DFT results

| crystal | space group | functional | result |
|---|---|---|---|
| tetragonal SrBa3S4 | P4/mmm | mBEEF | hole mass (harmonic mean over directions) 0.699 m_e |
| orthorhombic Au2SnS2Se | Cmc21 | EV93 | theoretical smallest direct gap 1.610 eV |